First-principles data

Compound; Space group; Theory; Result
CsTlCu2Br2Cl2; #5; BEEF-vdW; CBM effective mass 1.34 m₀
Ti3Mo3AgAl intermetallic; #146; r²SCAN; mean atomic volume 16 Å³ per atom
TiCu3 intermetallic; #225; LDA; mean atomic volume 12 Å³ per atom
Sr4Br7Cl; #6; HSE06; theoretical E_gap 5.7 eV